Calculated properties

HSE06 ΔSCF on r2SCAN+rVV10 geometries run on (101) surface of α-cristobalite SiO2 with a single-silanol density of 4.9 nm⁻², P atom (in a molecule with no bond to the surface; bonded to 4 O) of intact adsorbed PO(OMe)3, coverage 0.61 × 10¹⁴ cm⁻² (remark: its lab check passed, but had no case like this) finished: EB(P 2p3/2) (adsorbate-free surface E_vac = 0, calibrated to one experimental line) = 140.30 eV
RPBE ΔSCF on r2SCAN+rVV10 geometries run on pristine iridium (111) substrate, P atom (bonded to 3 Cl, and to Ir of the surface) of intact adsorbed PCl3, coverage 0.98 × 10¹⁴ cm⁻² (remark: its lab check passed, but had no case like this; at best metastable, as a reacted form is lower) finished: P 2p3/2 binding energy (referenced to the Fermi level, calibrated to one measured line) = 132.24 eV
PBEsol ΔSCF on r2SCAN+rVV10 geometries run on clean α-Al2O3(0001) surface, P atom (bonded to 3 Cl, and to Al of the surface) of intact adsorbed PCl3, coverage 0.73 × 10¹⁴ cm⁻² (remark: its lab check passed, but had no case like this; at best metastable, as a reacted form is lower; less sure, as electrons probably drifted into a level that the hole pulls down) finished: EB(P 2p3/2) (adsorbate-free surface E_vac = 0, calibrated to one experimental line) = 139.24 eV
HSE06 ΔSCF on r2SCAN+rVV10 geometries run on bare Ge(100) p(2×2) surface with tilted dimers, P atom (bonded to 3 H, and to Ge of the surface) of intact adsorbed PH3, coverage 0.78 × 10¹⁴ cm⁻² (remark: its lab check passed, but had no case like this) finished: EB(P 2p3/2) (adsorbate-free surface E_vac = 0, calibrated to one experimental line) = 136.56 eV